First-principles data

Formula & Case & Functional & Remark & Result \\
\hline
F_N in an amorphous-HfO$_{2}$ stack between TiN(001) electrodes carrying 5.2×10¹⁴ additional O per cm² & outermost electrode layer at interface 1, site coordinated by 1 Hf + 5 Ti, 8.6×10¹³ cm⁻² & DFT-PBEsol & one site in one model; includes another atom's leaving its site; includes a wider rearrangement of the stack; not checked against measurements & formation energy at the electrode's Fermi level (against F2 molecules and N2 molecules) -2.85 eV \\
O_i in an amorphous-SiO$_{2}$ stack bounded by Mo(110) electrodes, with 1.8 more O atoms per nm² & distance to the outermost electrode plane 1.2 Å, interface 1, sheet density 8.9×10¹³ cm⁻² & DFT-PBEsol & one site in one model; not checked against measurements & formation energy at the electrode's Fermi level (against O2 molecules) -4.09 eV \\
substitutional C_O in the TaN(001)-electrode/a-HfO$_{2}$/TaN(001)-electrode stack & interface #1, 2.1 Å from the electrode's outermost atomic layer, first shell of 3 Hf and 1 Ta, 8.0×10¹³/cm² & DFT-PBEsol & one site in one model; not checked against measurements & formation energy at the electrode's Fermi level (against graphite and O2 molecules) 5.01 eV \\
vacancy on an O site in a stack of m-HfO$_{2}$(010) with Pt(111) electrodes on both sides & interface #2, 2.1 Å from the electrode's outermost atomic layer, first shell of 3 Hf and 1 Pt, 9.4×10¹³/cm² & DFT-PBEsol & one site in one model; not checked against measurements & formation energy at the electrode's Fermi level (against O2 molecules) 2.74 eV; scavenging energy to move this site's O into the electrode (negative if favourable) (between the electrode's inner atoms) 3.83 eV; energy to move this site's O to the nearer interface (negative if favourable) 0.01 eV \\
substitutional H_O in the O-enriched (+5.6 O/nm²) Mo(110)/m-HfO$_{2}$(010)/Mo(110) junction & interface #1, 1.8 Å from the electrode's outermost atomic layer, first shell of 2 Hf and 1 Mo, 9.4×10¹³/cm² & LAK & one site in one model; not checked against measurements & formation energy at the electrode's Fermi level (against H2 molecules and O2 molecules) 4.07 eV \\
an N vacancy in a stack of amorphous Ta2O5 between TiN(001) electrodes with 5.2 more O per nm² & in the electrode's outer plane at interface 1, at a site bonded to 5 Ti, 8.6×10¹³ per cm² & DFT-HSE06 & one site in one model; not checked against measurements & formation energy at the electrode's Fermi level (against N2 molecules) 2.18 eV \\
F on N's site in a stack of monoclinic ZrO2(010) between TiN(001) electrodes with 5.5 more O per nm² & in the electrode's outer plane at interface 1, at a site bonded to 5 Ti, 9.2×10¹³ per cm² & DFT-HSE06 & one site in one model; not checked against measurements & formation energy at the electrode's Fermi level (against F2 molecules and N2 molecules) -2.30 eV \\
substitutional N at the O site in an amorphous SiO$_{2}$ stack between TaN(001) electrodes with 4.0 extra O/nm² & interface #1, 2.3 Å from the electrode's outermost atomic layer, first shell of 1 Si and 1 Ta, 8.0×10¹³/cm² & LAK & one site in one model; not checked against measurements & formation energy at the electrode's Fermi level (against N2 molecules and O2 molecules) 2.80 eV \\
interstitial H in a TiN(001)/a-SiO$_{2}$/TiN(001) stack with an excess of 1.7 O per nm² & at a depth of 3.2 Å into the electrode from interface 1, 8.6×10¹³ cm⁻² & LAK & one site in one model; not checked against measurements & formation energy at the electrode's Fermi level (against H2 molecules) 2.36 eV \\
La-substituted Al site in an a-Al$_{2}$O$_{3}$ stack with W(110) electrodes on both sides and 6.2 more O per square nanometre & site 2.9 Å from the electrode's outer plane (interface 1), 4 O neighbours, 8.8×10¹³ /cm² & DFT-r2SCAN & one site in one model; includes a wider rearrangement of the stack; not checked against measurements & formation energy at the electrode's Fermi level (against double hcp La and fcc Al) 0.14 eV \\
interstitial H in a stack of a-Al$_{2}$O$_{3}$ between Mo(110) electrodes, O-enriched by 6.2 per nm² & z = 5.0 Å from the electrode's outer plane, interface 1, within a-Al$_{2}$O$_{3}$, 8.9×10¹³ cm⁻² & DFT-HSE06 & one site in one model; only one void was searched; not checked against measurements & formation energy at the electrode's Fermi level (against H2 molecules) 0.36 eV \\
substitutional N on the O site in the W(110)/m-HfO$_{2}$(010)/W(110) metal–insulator–metal stack & 9.8 angstrom from the electrode's outer atomic plane at interface no. 1, inside monoclinic HfO$_{2}$, bonding partners 3 Hf, 9.4×10¹³ per square centimetre & LAK & one site in one model; not checked against measurements & formation energy at the electrode's Fermi level (against N2 molecules and O2 molecules) 3.84 eV \\
extra H atom at an interstitial site in an Pt(111)/a-ZrO$_{2}$/Pt(111) sandwich & distance to the outermost electrode plane 2.2 Å, interface 1, sheet density 9.9×10¹³ cm⁻² & LAK & one site in one model; includes a wider rearrangement of the stack; run without spin; not checked against measurements & formation energy at the electrode's Fermi level (against H2 molecules) -0.42 eV \\
N_O in orthorhombic Hf$_{0.5}$Zr$_{0.5}$O$_{2}$ between TiN(111) electrodes with 5.6 extra O per nm² & in orthorhombic Hf$_{0.5}$Zr$_{0.5}$O$_{2}$, 6.3 Å from the outermost electrode plane at interface 1, site coordinated by 2 Hf and 1 Zr, 6.3×10¹³ cm⁻² & DFT-HSE06 & one site in one model; the defect moves or rebonds away from this site; run without spin; not checked against measurements & formation energy at the electrode's Fermi level (against N2 molecules and O2 molecules) 2.23 eV \\
Nb_Hf substitutional defect in an Ru(0001)/amorphous HfO$_{2}$/Ru(0001) metal-insulator-metal stack & interface #1, 2.5 Å from the electrode's outermost atomic layer, first shell of 5 O and 3 Ru, 10.5×10¹³/cm² & DFT-HSE06 & one site in one model; run without spin; a hybrid's energy for a metal is a doubtful reference; not checked against measurements & formation energy at the electrode's Fermi level (against bcc Nb and hcp Hf) 2.44 eV \\
interstitial O in a stack of amorphous Al2O3 between Pt(111) electrodes & 1.5 Å from the electrode's outer plane at interface 2, 9.9×10¹³ per cm² & DFT-PBEsol & one site in one model; includes a wider rearrangement of the stack; not checked against measurements & formation energy at the electrode's Fermi level (against O2 molecules) -1.24 eV \\